| formula | space group | case | method | remark | migration barrier (within the (001) plane) [eV] | upper bound on the migration barrier (in all three dimensions) [eV] | top of the highest hop in which the guest moves (above the lowest guest-vacancy pair) [eV] | solute-vacancy binding energy (positive if they attract) [eV] |
|---|---|---|---|---|---|---|---|---|
| osmium | P6₃/mmc | Ta diffusion via vacancies, substituting for Os, as a complex with a vacant Os site | PBEsol on r2SCAN geometries | not checked against measurements | 3.25 | 3.39 | 2.25 | 0.17 |